Calculated properties

PBEsol on r2SCAN geometries run on VN in P-6m2, Mn impurity, chemical-potential range limited by precipitation of the pure elements or by vacancies forming spontaneously, without other compounds as competing phases (remark: the same calculation in r2SCAN missed its lab check; this route is in doubt) finished: equilibrium activation energy of diffusion by N vacancies, from its most stable site (V-rich) = 6.51 eV, equilibrium activation energy of diffusion by N vacancies, from its most stable site (N-rich) = 14.78 eV